Calculated properties

A surface Mo atom (bonded to 10 Mo, and to I of the adsorbate; level with the adsorbate-free surface's top heavy atom; one of 6 alike) beside reacted SiH2I2 (split into Si (on Mo), 2 × H (on Mo) and 2 × I (on Mo)) on Mo(110) (clean surface) (adsorbed at an areal density of 0.89/nm²) was studied in r²SCAN+rVV10 (remark: other products may be lower), where its shortest bond length Mo-Mo equals 2.64 Å, its longest bond length Mo-Mo equals 3.15 Å and its bond length Mo-I (to the adsorbate) equals 2.83 Å.